[r2SCAN] Ga2MoTi3 (P-3m1), (0001) surface: E_surf = 2.20 J/m²
[r2SCAN+rVV10] SnGaLa (P3m1), (10-11) surface: E_surf = 1.00 J/m²
[r2SCAN] MnFeAl2 (Pmmm), (001) surface: work function = 3.81 eV
[r2SCAN+rVV10] Co3HfB2 (P6/mmm): density = 10.47 g/cm^3, formation energy with respect to competing phases = 44 meV atom⁻¹, atomisation energy per atom = 6.21 eV/atom, electronic density of states at the Fermi level N(EF) = 0.32 per eV per atom
[PBEsol] Sn2Y (Cmcm), (041) surface: work function = 4.24 eV
[G0W0 from r2SCAN] HgMgS2 (P-4m2): calculated Eg^QP (G₀W₀) = 2.46 eV
[r2SCAN] FeHg4Ag8Ge3O16 (C2): density = 7.74 g/cm^3, formation energy with respect to competing phases = 80 meV atom⁻¹, atomisation energy per atom = 3.44 eV/atom
[r2SCAN] Ge5Se4S (C2/m): ΔEf = -0.13 eV/atom
[r2SCAN+rVV10] BiSn2Ga (I-42d): shear modulus = 22 GPa, Young's modulus of elasticity = 56 GPa
[r2SCAN] Ti63Li (Fmm2): bulk elastic modulus = 115 GPa
[r2SCAN] Bi2AgRbO4 (C2/m): m*_DOS,e = 1.18 m_0, density of states effective mass of holes mdh = 2.36 m_0, averaged hole mass from the r2SCAN meta-GGA = 1.73 m_0, smallest splitting between the lowest and next conduction bands near the conduction band minimum = 0.70 eV, electron effective mass in the lightest direction = 0.57 m_0, largest principal value of the conduction-band effective mass tensor = 0.97 m_0
[r2SCAN0] BaSr7Zr8B16O48 (R-3): calculated Eg = 7.72 eV
[r2SCAN+rVV10, against HSE06's band edges] nitrous oxide (Pnma), H_i center (remark: relaxed again to a volume 9% smaller than its try's): deepest defect level measured from the nearest band edge = 2.09 eV, donor ionization energy ΔED from the conduction band edge = 5.58 eV, acceptor CTL w.r.t. VBM = 5.80 eV, formation energy of interstitial H⁺ with the Fermi level at the valence band maximum = -0.59 eV
[HSE06] ZnCuAgGeTe4 (I-4): ΔEf = -0.30 eV/atom
[r2SCAN] Al27BiP26 (F-43m), (110) surface: E_surf = 0.97 J/m²
[r2SCANh] Sn12MgBa7O32 (Cm), nonmagnetic calculation: ΔEf = -2.24 eV/atom
[a hydrogen-like model (on r2SCAN's band mass)] gallium arsenide, Ga_i center (remark: a hydrogen-like estimate): depth of the defect donor level below the conduction band edge (DD-RSH-CAM functional) = 0.01 eV
[r2SCAN] Hf7SiO16 (Pc): density = 9.38 g/cm^3, formation energy with respect to competing phases = 105 meV atom⁻¹, atomisation energy per atom = 7.55 eV/atom
[r2SCAN] AlNi8Gd7O16 (P-1): V/N = 15.0 Å³ per atom
[py-sc-fermi, on r2SCAN's energies with HSE06's band edges] calcium metagermanate (Cmcm), put: Y, on: Ca, density: saturated, kelvin: 300, level: hse06-edges (remark: or less): common logarithm of the number of conduction electrons per cubic centimetre at 300 K = 11.5
[r2SCAN] Ta2ReSeS5 (Cm): ΔEf = -1.03 eV/atom
[r2SCAN] OsMo15 (Pm-3m): density = 10.88 g/cm^3, formation energy with respect to competing phases = 38 meV atom⁻¹, atomisation energy per atom = 5.75 eV/atom, electronic density of states at the Fermi level N(EF) = 0.77 per eV per atom
[HSE06] Sr2OF2 (P42/mcm): calculated smallest direct gap = 3.03 eV, calculated SOC-corrected band gap = 2.98 eV
[the study of adsorption in HSE06 (starting from r2SCAN+rVV10's structures)] chalcopyrite SnMgP2, (110) surface: H adsorption energy (HSE06) = -0.41 eV